First-principles data

La4Co2Sn5 [C2/m, No. 12] | r2SCAN meta-GGA | average distance between La and its 10 nearest neighbours: 3.383 Å